Simulation summary

DFT-PBEsol run on Ta4Ti2SnPb [C2] finished: volume = 18.2 Å³ per atom
PET-OMat-S (machine-learned potential) run on PdIrHf2(0 1 0) surface [#63], 9.6 Å film finished: surface energy = 1.57 J/m²